DFT results

## In3Ga2Al2P7 (I-4m2)
PET-MAD-S 1.6+D3(BJ) (machine-learned potential) results
bulk modulus: 75 GPa

## Li2AuAs (P63/mmc)
DFT-HSE06 results
bulk modulus: 56 GPa